Calculated properties

r²SCAN+rVV10 run on NbPd3(001) [I4/mmm]/MgO(100) [Fm-3m] stack (remark: this method failed a lab check: work of separation) finished: work of separation = 1.09 J/m²